With transition-state theory on optB88-vdW//r2SCAN+rVV10, we obtain for the reaction HfCp(OMe)3 → HfC8H14O3(H)* (in which the surface's O-H bond parts, with what it took from the surface in brackets; HfCp(OMe)3 = (cyclopentadienyl)trimethoxohafnium) on a-Ta2O5 with a surface OH coverage of 4.7 per nm² (1.27 nm² surface unit cell, gas-phase pressure of 10 Pa) (remark: r2SCAN+rVV10 missed its lab check on sticking probabilities; from a constrained structure, not a true saddle; includes a rearrangement of the surface; one patch of a glass that a learned potential made; the product can fall back, so it assumes a further step that takes 1 s; the slab has a lower form; with estimated vibrations) a log10 of the net rate per site in s⁻¹, ignoring competing reactions (150 °C) of 3.7, a log10 of the net rate per site in s⁻¹, ignoring competing reactions (250 °C) of 2.5, a log10 of the net rate per site in s⁻¹, ignoring competing reactions (350 °C) of -1.0 and a log10 of the net rate per site in s⁻¹, ignoring competing reactions (450 °C) of -3.5.

Calculations on H at an interstitial site paired with a F dopant on an O site in hafnon (hafnium orthosilicate) (charge 0, atom: Si with 1 H at 1.45 Å, 3 O at 1.64 to 1.65 Å and 1 F at 2.10 Å, 1.5 Å from the defect) with r2SCAN ΔSCF (remark: such values missed their lab check; the frozen core may make Si's shifts 10 to 20% too large) yield a core-level Si 2p binding-energy shift (relative to the perfect crystal) of -0.50 eV, an initial-state part of the Si 2p shift (relative to the perfect crystal) of -0.34 eV and a final-state (screening) part of the Si 2p shift (relative to the perfect crystal) of -0.16 eV.